First-principles data

Calculations on PdPtAu2 (space group No. 187) (m/n superlattice, m = 1, n = 1) with EAM (force field) yield an elastic constant C44 of 29.20 GPa.

With PBE+D3(BJ), we obtain for a sheet of BiSbSe3 (two layers, parallel, Se over Sb) (remark: doubtful) an ionization energy of 5.4 eV.

With PBE+D3(BJ), we obtain for a two-dimensional (2D) nanosheet of TiSe2 (bilayer, 180° twist, Se on top of Ti) a lattice constant a of 3.476 Å, a mean distance to the nearest neighbour of 2.545 Å, a height between the outermost atoms of 9.218 Å and a spacing of the two layers' centres of 6.080 Å.

Calculations on Hf2PtGa (space group No. 47) with LDA yield a density of states within about 0.4 eV of the Fermi level of 0.835 states/eV per atom.

With PBEsol, we obtain for FeCoSb2PS (space group No. 6) (m/n superlattice, m = 2, n = 2) a mean distance from Co to its 6 nearest neighbours of 2.371 Å and a mean distance from Fe to its 6 nearest neighbours of 2.386 Å.

With HSE06, we obtain for La2Te2BrCl (space group No. 14) (m/n superlattice, m = 2, n = 2) a calculated band gap of 1.5 eV.

With optB86b-vdW, we obtain for a two-dimensional (2D) nanosheet of InTe (remark: doubtful: it includes the strain energy of another functional's geometry) a formation energy of -0.2 eV/atom.

With PBEsol, we obtain for NbWRe (space group No. 67) (m/n superlattice, m = 2, n = 2) a calculated band gap of 0.0 eV.